Calculated properties

| compound | symmetry | system | functional | remark | result |
|---|---|---|---|---|---|
| Cu3Ge (copper germanide) | P63/mmc | (10-10) face, film thickness 13.6 Å | vdW-DF2 | - | electronic density of states near the Fermi level (within about 0.2 eV) 0.330 states/eV per atom |
| Ti5CN4(110) | I4/mmm | film thickness 8.4 Å | r²SCAN | - | electronic density of states near the Fermi level (within about 0.2 eV) 0.389 states/eV per atom |
| Ta4GaAlC2 | P-6m2 | (11-20) surface, 4.6 Å film | r²SCAN | - | electronic density of states near the Fermi level (within about 0.2 eV) 0.325 states/eV per atom |
| IrK2Cl2Br4(110) | C2/m | film thickness 11.5 Å | r²SCAN | doubtful | electronic density of states near the Fermi level (within about 0.2 eV) 0.382 states/eV per atom |
| TiAlSiN(10-10) | P63mc | film thickness 9.8 Å | SOGGA | doubtful: the cells may differ in a second way, such as a distortion that only some of them made, so their differences needn't come from the stated change | electronic density of states near the Fermi level (within about 0.2 eV) 0.554 states/eV per atom |
| Mn2FeGe | F-43m | - | HSE | - | electronic density of states near the Fermi level (within about 0.2 eV) 0.441 states/eV per atom; spin polarisation near the Fermi level -28.01 %; maximum site-projected spin moment 3.500 μB |
| Ti2NbHfC4(010) | Cm | film thickness 7.8 Å | r²SCAN | - | electronic density of states near the Fermi level (within about 0.2 eV) 0.276 states/eV per atom |
| HfZrV2Se8 | C2/m | sheet, 2 layers | DFT-LDA | - | electronic density of states near the Fermi level (within about 0.2 eV) 0.589 states/eV per atom; spin polarisation near the Fermi level 77.05 %; maximum site-projected spin moment 1.067 μB |